Calculated properties

α-cristobalite SiO2(101) with 4.9 single silanols per nm², surface O atom (bonded to H and Si, and to Hf of the adsorbate; level with the adsorbate-free surface's top heavy atom) beside reacted Hf(OiPr)4 (turned into C12H29HfO4 (with H from the slab, on O)), coverage 0.61 per nm²; r2SCAN on r2SCAN+rVV10 geometries (remark: other products may be lower); net Bader charge of the oxygen atom in the ground state -1.46 e; q$_{Bader}$(O) with the core hole (hole charge included) -0.87 e